Simulation summary

DFT (r2SCAN) run on MnZr3N5 [P21/c] (remark: the magnetic order is undecided) finished: net magnetization = 0.00 μ_B/atom
DFT (r2SCAN) run on Sc2TaNiOs4B2 [P4/mbm, tetragonal] finished: net magnetization = 0.00 μ_B/atom